Calculated properties

With LDA, we obtain for a neutral Ti interstitial in TiVInC in P63mc (32-atom cell) a density of states within about 0.4 eV of the Fermi energy of 0.588 states/eV per atom. Calculations on the (100) face of CuCeOTe in P4/nmm (6.0 Å thick layer) with r²SCAN yield an electron affinity of 2.48 eV. With SevenNet-0 (machine-learned potential), we obtain for a neutral aluminum-on-titanium antisite (Al_Ti) in Al7Ti in Fm-3m (32-atom cell, Al-rich growth conditions) a formation energy E_f of 0.30 eV. Calculations on a ruthenium dopant on a cobalt site (Ru_Co) (12-fold site) in Al5Co2 in P6_3/mmc (1 of 8 replaced) with HSE06 (remark: doubtful: it includes the strain energy of another functional's geometry) yield a ΔE_sub of -1.21 eV. Calculations on RuV5Si2 in P-4m2 with r²SCAN yield a density of states within about 0.4 eV of the Fermi energy of 0.552 states/eV per atom. With AM05, we obtain for the (11-20) face of PtRb4As2 in R-3m (8.7 Å thick layer) a density of states within about 0.2 eV of the Fermi energy of 0.938 states/eV per atom. Calculations on Ir8Ru3 in C2/m with LDA yield a density of states within about 0.4 eV of the Fermi energy of 0.912 states/eV per atom. Calculations on a germanium dopant on a phosphorus site (Ge_P) (6-fold site) in In2PSb in P-1 (1 of 9 replaced) with PBEsol yield a density of states within about 0.4 eV of the Fermi energy of 0.336 states/eV per atom. Calculations on the (001) surface of NiSb2 in Pa-3 (9.3 Å film) with r²SCAN yield a density of states within about 0.2 eV of the Fermi energy of 0.369 states/eV per atom. Calculations on a palladium dopant on a rhodium site (Pd_Rh) in Ga4Pt2RhBa in R-3m (1 of 4 replaced) with BEEF-vdW yield a density of states within about 0.4 eV of the Fermi energy of 0.425 states/eV per atom. Calculations on the (010) face of Cd3Se2Te in Imm2 (13.2 Å thick layer) with HLE17 yield a computed energy gap of 1.65 eV. Calculations on a ruthenium dopant on a silver site (Ru_Ag) in silver aluminum disulfide in P3m1 (1 of 9 replaced) with PET-OMat-S (machine-learned potential) yield a ΔE_sub of 2.34 eV. With r²SCAN-L, we obtain for a neutral Si vacancy (next to 4 Hf, 1 Nb and 4 Si) in HfTiNbSi6 in Cm (36-atom cell, from the pure elements) (remark: doubtful: it includes the strain energy of another functional's geometry) a formation energy E_f of 1.74 eV. With HSE06, we obtain for a (0001) film of CaY3 (about 11 Å thick ({0001} on the underlying hexagonal axes), with Sr for the outermost Ca) a work function of 3.14 eV. With HISS, we obtain for Y2Mg3 in P4/mmm a density of states within about 0.4 eV of the Fermi energy of 0.618 states/eV per atom. Calculations on ZnCaS2 in Pmmn with MACE-MPA-0 (machine-learned potential) yield a largest normal-mode wavenumber at the simulation cell's Brillouin-zone center of 285.5 1/cm.